DFT results

amorphous InGaZnO4, Ga atom (neighbours O at 1.83, 1.85, 1.86 and 1.92 Å; nearest metal Zn at 2.89 Å; 6.32 Å from the defect) at an O vacancy holding one H (charge 0; as H on metal; the missing O was bonded to 3 In and 1 Zn; nearest metals In at 2.1 Å, Zn at 2.3 Å, In at 2.5 Å, In at 2.8 Å and Ga at 3.0 Å) | HSE06 on r2SCAN geometries (remark: a learned potential made the glass; this form is never the stable one in HSE06) | site-projected s spin magnetisation (PAW sphere) -0.002 electrons | p-orbital spin population in the atom's PAW sphere -0.001 electrons | local d spin magnetization in the PAW sphere 0.006 electrons